Calculated properties

| Compound | Case | Functional | G0W0 quasiparticle band gap with an HSE06 starting point [eV] | Spin-conserving Eg^dir (G0W0/HSE06) [eV] | Spin splitting of the conduction band edge (HSE06+G0W0) [eV] | Valence band edge spin splitting (HSE06+G0W0) [eV] | observed |
|---|---|---|---|---|---|---|---|
| cubic nickelous oxide | start: HSE06 | G0W0@HSE06 | 5.00 | 5.38 | 0.00 | 0.00 | band gap 4.0 eV (rock-salt, approximate, gap for the d states) |